{"formula": "TaNbO5", "sg": "Cm", "xc": "GLLB-SC", "electron band mass [m0]": 0.95}